DFT results

orthorhombic Li8Sb2Se (Immm, No. 71) by r2SCAN shifted to the HSE06 gap -> refractive index at long wavelengths 2.66, electronic permittivity 7.09, refractive index at 589 nm 3.08, birefringence at long wavelengths 0.075, birefringence at 589 nm 0.314, onset of direct absorption at 1 per μm 1.95 eV
hexagonal Mg2Ti3O8 (P6_3mc, No. 186) by r2SCAN shifted to the HSE06 gap -> refractive index at long wavelengths 2.10, electronic permittivity 4.39, refractive index at 589 nm 2.16, birefringence at long wavelengths 0.229, birefringence at 589 nm 0.256, Abbe number 24
trigonal BiSiTe3 (P-31m, No. 162) by r2SCAN+rVV10 shifted to the HSE06 gap -> refractive index at long wavelengths 3.74, electronic permittivity 14.0, refractive index at 589 nm 5.29, birefringence at long wavelengths 0.264, birefringence at 589 nm 0.953, onset of direct absorption at 1 per μm 1.55 eV
monoclinic MgSn(PO4)2 (C2/m, No. 12) by r2SCAN shifted to the HSE06 gap -> refractive index at long wavelengths 1.68, electronic permittivity 2.81, refractive index at 589 nm 1.69, birefringence at long wavelengths 0.042, birefringence at 589 nm 0.043, Abbe number 66